DFT results

rhombohedral Sc3GaO6 (R-3) by TASK => computed E_g,dir^TASK − E_g,fund^TASK 0.08 eV